According to r2SCAN+rVV10, HfO₂ in the polar orthorhombic Pca2_1 structure with W replacing 6.25% of the cations and 3.12% of the cation sites left empty for charge compensation (no applied stress, one quasirandom Hf₂₉W₂O₆₄ supercell, single-domain homogeneous reversal, Pbcm-mediated, O crossing from one side of the cation planes to the other) (remark: this method missed its lab check; real films switch at far lower fields) has a homogeneous-switching coercive field from the path's steepest slope, forward of 19.1 MV/cm and a backward intrinsic coercive field (maximum-slope estimate from the switching path) of 22.2 MV/cm.

According to DFT-LDA, polar orthorhombic (Pca21) HfO₂ with In on 6.25% of the cation sites and Nb on 6.25% of the cation sites (no applied stress, one quasirandom Hf₂₈In₂Nb₂O₆₄ supercell, single-domain homogeneous reversal, Pbcm-mediated, O crossing from one side of the cation planes to the other) (remark: the same calculation in r2SCAN+rVV10 missed its lab check; real films switch at far lower fields) has a homogeneous-switching coercive field from the path's steepest slope, forward of 17.8 MV/cm and a backward intrinsic coercive field (maximum-slope estimate from the switching path) of 17.5 MV/cm.

At the DFT (PBEsol) level, Sr-substituted polar orthorhombic HfO₂ with Sr on 3.12% of cation sites and 1.56% of the O sites vacant to compensate it ((001) epitaxial film, biaxial strain of 0%, alloy modelled by one Hf₃₁SrO₆₃ SQS, spatially uniform switching where the spacer layers turn polar and the polar layers turn into spacers) (remark: the same calculation in r2SCAN+rVV10 missed its lab check; real films switch at far lower fields) shows a homogeneous-switching coercive field from the path's steepest slope, forward of 19.6 MV/cm and a backward intrinsic coercive field (maximum-slope estimate from the switching path) of 12.9 MV/cm.

At the r2SCAN+rVV10 level, Gd,Ti-codoped polar orthorhombic (Pca2_1) HfO₂ with Gd on 6.25% and Ti on 3.12% of the cation sites and compensating vacancies on 1.56% of the O sites (no applied stress, one quasirandom Hf₂₉Gd₂TiO₆₃ supercell, single-domain homogeneous reversal, Pbcm-mediated, O crossing from one side of the cation planes to the other) (remark: this method missed its lab check; real films switch at far lower fields) shows a homogeneous-switching coercive field from the path's steepest slope, forward of 16.6 MV/cm and a backward intrinsic coercive field (maximum-slope estimate from the switching path) of 19.0 MV/cm.

According to DFT-LDA, wz-GaN with Sc on 50% of all cation sites, added plane by plane to adjacent (0001) layers (zero stress, Ga₂₄Sc₂₄N₄₈ supercell, homogeneous polarization switching via the layered hexagonal phase) (remark: the same calculation in r2SCAN+rVV10 missed its lab check; real films switch at far lower fields) has a homogeneous-switching coercive field from the path's steepest slope, forward of 13.7 MV/cm and a backward intrinsic coercive field (maximum-slope estimate from the switching path) of 13.7 MV/cm.

According to DFT (PBEsol), the noncentrosymmetric orthorhombic Pca2₁ polymorph of HfO₂ ((111) film, biaxial strain ε = 0%, uniform switching, tetragonal pathway) (remark: the same calculation in r2SCAN+rVV10 missed its lab check; real films switch at far lower fields) has a homogeneous-switching coercive field from the path's steepest slope, forward of 18.8 MV/cm and a backward intrinsic coercive field (maximum-slope estimate from the switching path) of 18.8 MV/cm.

According to r2SCAN meta-GGA, polar orthorhombic (Pca21) Hf0.5Zr0.5O2 with S on 3.12% of the anion sites (no applied stress, one quasirandom Hf₁₆Zr₁₆O₆₂S₂ supercell, single-domain homogeneous reversal, Pbcm-mediated, O crossing from one side of the cation planes to the other) (remark: the same calculation in r2SCAN+rVV10 missed its lab check; real films switch at far lower fields) has a homogeneous-switching coercive field from the path's steepest slope, forward of 13.0 MV/cm and a backward intrinsic coercive field (maximum-slope estimate from the switching path) of 12.8 MV/cm.

According to r2SCAN meta-GGA, wurtzite AlN with 25% In on the cation sublattice, the In atoms occupying only every other basal plane (zero stress, Al₃₆In₁₂N₄₈ supercell, homogeneous polarization switching via the layered hexagonal phase) (remark: the same calculation in r2SCAN+rVV10 missed its lab check; real films switch at far lower fields) has a homogeneous-switching coercive field from the path's steepest slope, forward of 42.8 MV/cm and a backward intrinsic coercive field (maximum-slope estimate from the switching path) of 42.6 MV/cm.